| compound | symmetry | case | method | remark | result |
|---|---|---|---|---|---|
| tetragonal TaPd6In | No. 123 | interstitial helium atom | r2SCAN | in a cell of 16 atoms | He binding energy (one added atom) -3.79 eV; partial atomic volume of a single added He atom 12.9 Å³ |
| monoclinic Co8Ni3 | No. 12 | interstitial helium atom | r2SCAN | - | He binding energy (one added atom) -4.71 eV; partial atomic volume of a single added He atom 8.1 Å³; net cell magnetic moment change ΔM for one added He atom 0.13 Bohr magnetons |
| tetragonal BaMg8Al4 | No. 139 | interstitial helium atom | revTPSS | - | He binding energy (one added atom) -1.68 eV; partial atomic volume of a single added He atom 11.3 Å³; net cell magnetic moment change ΔM for one added He atom 0.00 Bohr magnetons |
| bcc Fe | - | interstitial helium atom | r2SCAN | - | He binding energy (one added atom) -4.09 eV; partial atomic volume of a single added He atom 5.5 Å³; net cell magnetic moment change ΔM for one added He atom 0.67 Bohr magnetons |
| Pd5B | P21/c | interstitial He | r2SCAN | - | He binding energy (one added atom) -3.05 eV; partial atomic volume of a single added He atom 9.4 Å³; net cell magnetic moment change ΔM for one added He atom 0.00 Bohr magnetons |
| monoclinic Sc6S5 | No. 12 | interstitial helium atom | r2SCAN | - | He binding energy (one added atom) -1.78 eV; partial atomic volume of a single added He atom 5.6 Å³; net cell magnetic moment change ΔM for one added He atom 0.00 Bohr magnetons |
| orthorhombic perovskite SrNbO3 | - | interstitial helium atom | r2SCAN | - | He binding energy (one added atom) -1.47 eV; partial atomic volume of a single added He atom 4.2 Å³; net cell magnetic moment change ΔM for one added He atom 0.00 Bohr magnetons |
| Ti2Ni3Si | P63/mmc | interstitial He | r2SCAN | - | He binding energy (one added atom) -3.35 eV; partial atomic volume of a single added He atom 6.5 Å³; net cell magnetic moment change ΔM for one added He atom 0.21 Bohr magnetons |
| tetragonal Ti5Si4 | No. 92 | interstitial helium atom | PBEsol | - | He binding energy (one added atom) -2.57 eV; partial atomic volume of a single added He atom 4.7 Å³; net cell magnetic moment change ΔM for one added He atom 0.00 Bohr magnetons |
| orthorhombic NiCuAl | No. 63 | interstitial helium atom | r2SCAN | - | He binding energy (one added atom) -4.29 eV; partial atomic volume of a single added He atom 10.8 Å³; net cell magnetic moment change ΔM for one added He atom 0.00 Bohr magnetons |
| TaPd6Ag | P4/mmm | interstitial He | r2SCAN | in a cell of 16 atoms | He binding energy (one added atom) -3.36 eV; partial atomic volume of a single added He atom 9.3 Å³ |
| rhombohedral Hf4N3 | No. 160 | interstitial helium atom | r2SCAN | - | He binding energy (one added atom) -2.71 eV; partial atomic volume of a single added He atom 4.2 Å³; net cell magnetic moment change ΔM for one added He atom -2.31 Bohr magnetons |